rhombohedral Hg2Zn3S2Te3 [R3m] / DFT-PBEsol / E_f: -0.33 eV per atom
zircon-type hafnium(IV) silicate / SevenNet-l3i5 (machine-learned potential) / E_f: -3.19 eV per atom [observed: formation enthalpy -2050.6 kJ/mol, or -3.5422 eV/atom (hafnon (zircon structure), 298 K, drop solution calorimetry)]